HfTaTc [P4/nmm]; r²SCAN (remark: the magnetic order is undecided); net magnetization: 0.0 Bohr magnetons per atom
LuAgCd₂Se₄ [#156]; r²SCAN+rVV10; net magnetization: 0.0 Bohr magnetons per atom